Calculated properties

crystal & case & theory & remark & initial-state chemical shift of the hafnium 4f binding energy for one atom 2.6 Å from the centre of the defect, referenced to the perfect lattice [eV] & initial-state chemical shift of the hafnium 4f binding energy for one atom 4.3 Å from the centre of the defect, referenced to the perfect lattice [eV] \\
\hline
hafnon (HfSiO$_4$) & defect pair of a Si antisite on the Hf site and an Al substitutional on Si, charge -1 & r2SCAN & such values missed their lab check, which had only other elements & -0.30 & -0.50 \\